| formula | system | functional | remark | result |
|---|---|---|---|---|
| amorphous indium gallium zinc oxide with an atomic ratio of In:Ga:Zn = 5:1:6 | In atom (bonded to 5 O; 3.53 Å from the defect) at an O vacancy holding one H (charge -1; as H on metal; the missing O was bonded to 2 In and 2 Zn; nearest metals Zn at 1.8 Å, In at 2.0 Å, Zn at 2.3 Å, In at 2.7 Å and In at 3.7 Å) | r²SCAN | such values missed their lab check, which had only other elements; a learned potential made the glass; it may ionize in a larger cell; metals trap two of the electrons, and in HSE06 such forms are almost never as stable as charge +1 | indium-115 quadrupolar coupling C_Q 220 MHz; electric field gradient asymmetry parameter 0.14 |
| free-standing ZrO2 slab (parent phase: tetragonal P42/nmc, orientation: (101), cation layers: 5) | hkl in the 3.6 × 3.6 × 5.2 Å cell setting, 5 H2O/45 Å² adsorbed on each face | one-shot HSE06 on r²SCAN+rVV10 orbitals and geometries | the same calculation in r2SCAN+rVV10 missed its lab check | surface energy σ (mean of both faces, relative to the crystal and free H2O at 0 K) -0.36 J m-2; adsorption energy per H2O relative to the bare film (negative if favorable) -0.863 eV |
| Ge(110), with one H on each top Ge atom | etch step (*Ge)(*GeH)2GeH + HF(g) + H2O(g) → (*Ge)(*GeH)2GeF + H2(g) + H2O(g) (HF replacing H, with H2O as the proton's relay), 1.36 nm² cell | HSE06-D3(BJ)//r²SCAN+rVV10 | its k-points omit Γ, so the gap may be too wide | E_LUMO of the reacted slab (E_vac = 0, any gas product removed) -2.89 eV |
| MoCp(CO)(NO) adsorbed on Mo(111) | - | optB88-vdW//rev-vdW-DF2 | the same calculation in rev-vdW-DF2 missed its lab check | formation energy (reference states: Mo(s), CH4(g), H2O(g), NH3(g), H2(g)) 5.13 eV |